* Pd2PtAu2 (R-3m): r2SCAN meta-GGA Pd 4d contribution to N(E_F) in states per eV per Pd atom 1.05, Pt 5d contribution to N(E_F) in states per eV per Pt atom 1.38, Au 5d contribution to N(E_F) in states per eV per Au atom 0.099